* 4H-SiC, Nb at the Si position (NbSi), 4H polytype, charge -1, spin 1, on the quasi-cubic site of Si, about C3v symmetry, nucleus: Si with 4 C at 1.84 to 1.92 Å, 2.9 Å from the atom with the most spin, mean of 3 alike: HSE06 (remark: the isotropic part lacks core polarization) principal ²⁹Si hyperfine value (smallest in size) -25.4 MHz, principal ²⁹Si hyperfine value (middle in size) -25.5 MHz, principal ²⁹Si hyperfine value (largest in size) -27.0 MHz